Calculated properties

- added hydrogen atom in amorphous Pd₈₀Si₂₀, results from individual cells averaged: r²SCAN on a learned potential's geometries (remark: a learned potential made the glass) mean hop length along the easiest endless path 1.5 Å
- added oxygen atom in amorphous TaC, results from individual cells averaged: r²SCAN on a learned potential's geometries (remark: a learned potential made the glass) mean hop length along the easiest endless path 1.4 Å
- added hydrogen atom in amorphous Ta₂N, results from individual cells averaged: r²SCAN on a learned potential's geometries (remark: a learned potential made the glass) mean hop length along the easiest endless path 1.4 Å